DFT results

DFT (PBEsol) gives a Co atom occupying an Al lattice site (Co_Al) in B8 AlP (1 out of 18) a density of states within about 0.4 eV of the Fermi level of 0.227 states/eV per atom.